[PET-OMat-S (machine-learned potential)] Hg3Zn2SeTe4 (space group Cm): volume per atom = 32.5 Å³ per atom